Simulation summary

- amorphous SiO2 with 4.1 OH per nm², etch step (*O)3Si(OH) + HF(g) → (*O)2SiF(OH) + *OH (HF breaking the Si-O back bond, with a neighbouring group of the surface as the proton's relay), at a site where one Si atom starts bonded to O at 1.60, O at 1.63, O at 1.64, O at 1.64 Å, 1.45 nm² cell: rev-vdW-DF2//r2SCAN+rVV10 (remark: r2SCAN+rVV10 missed its lab check on barriers; a higher saddle may lie on the way; a lower path may exist; one patch of a glass that a learned potential made; one site of one small amorphous model; the saddle covers only a later part of the step; the surface is metastable, as it has a lower form) activation barrier relative to the adsorbed state 2.26 eV, TS energy relative to separated reactants 1.71 eV
- Si(110), with one H on each top Si atom, etch step (*Si)(*SiH)2SiF + HCl(g) → (*Si)(*SiH)SiClF + *SiH2 (HCl breaking the Si-Si chain bond), 1.25 nm² cell: rev-vdW-DF2//r2SCAN+rVV10 (remark: r2SCAN+rVV10 missed its lab check on barriers) activation barrier relative to the adsorbed reactants 1.60 eV, barrier height relative to the separated reactants 1.37 eV, reverse activation energy 1.26 eV